Simulation summary

According to r2SCAN, a Ga-site vacancy with 2 H atoms added, near the interface of Al₂O₃ on (0001) GaN (3.4 Å from the Al₂O₃/Ga-face GaN(0001) interface (interface 1), on the GaN side) (remark: one site in one model; this method missed its lab check) has a r(N-H) at charge -1 of 1.027 Å, a harmonic-approximation N-H stretch wavenumber ν̃ at q = -1 of 3319 cm-1, an anharmonic N-H stretch LVM frequency, charge state -1 of 3140 cm-1, a harmonic vibrational frequency of the N-D stretch, charge -1 of 2425 cm-1 and a N-D local vibrational mode (LVM) frequency with anharmonic correction, charge state -1 of 2329 cm-1.
At the r2SCAN level, the Zn–Si complex (Zn_{Si}–Siᵢ) in diamond cubic Si (M_tot = 1 μ_B at q = +1, M_tot = 0 μ_B at q = 0) (remark: it has rearranged away from the named sites; such energies were too low in their lab check) shows a vertical emission energy for radiative capture of an electron by the defect in charge state +1 of 0.37 eV, a Franck-Condon photoionization energy for electron release from charge 0 of 0.39 eV, a classical (Franck-Condon) emission energy for radiative hole capture at charge 0 of 0.38 eV and a Franck-Condon photoionization energy for hole release from charge +1 of 0.40 eV.
According to transition-state theory on r2SCAN+rVV10, the reaction Si-CH3 + HBr → Si-Br + CH4 of one molecule with one Si-CH3 bond in low-k organosilicate glass (SiCOH) with a 1:3 CH3:Si ratio (Si₃₀C₁₀O₅₅H₃₀ supercell) (for one representative 1.83 Å Si–C bond, attacked Si coordinated by 3 O and 1 C, leaving C by 3 H and 1 Si, at 110°, 111° and 111° to the breaking bond) (remark: not checked against measurements; the glass is a bond-switching model; no tunnelling or back reaction) has a log10(A/s⁻¹) at 25 °C (ZPE term included in A) of 12.7, a log10 of the reaction rate constant k in s⁻¹ at 400 °C, starting from the molecular precursor state beside the bond of -1.5, a log10 of the reaction rate per bond in s⁻¹ at 400 °C, in equilibrium with the gas at 1 bar of -8.2, a log10(A/s⁻¹) at 400 °C (ZPE term included in A) of 12.7, a log10 of the reaction rate constant k in s⁻¹ at 900 °C, starting from the molecular precursor state beside the bond of 4.5 and a log10 of the reaction rate per bond in s⁻¹ at 900 °C, in equilibrium with the gas at 1 bar of -2.3.
At the binary-encounter-Bethe (BEB) theory on G0W0 levels//ωB97X-D3(BJ) level, gaseous AlBr3(OMe2) (name: tribromo(dimethyl ether)aluminium) (remark: not checked against measurements) shows a total cross section for ionization by electron impact at 100 eV of 21.8 Å², a total cross section for ionization by electron impact at 200 eV of 16.6 Å², a total cross section for ionization by electron impact at 500 eV of 9.45 Å² and a total cross section for ionization by electron impact at 1000 eV of 5.65 Å².